| Compound | Space group | Functional | Spectral width of the hyperbolic regime [eV] | Mean interband ε″ (800–2500 nm) |
|---|---|---|---|---|
| V$_{3}$Mo$_{2}$Rh | P4/mmm, no. 123 | r2SCAN | 0.00 | 82 |
| Sc6InSn | P4/mmm | r2SCAN | 0.00 | 30 |